- InSbS3 (C2/m), 2D slab, N = 2 layers: r2SCAN+D3(BJ)-ATM IP 6.00 eV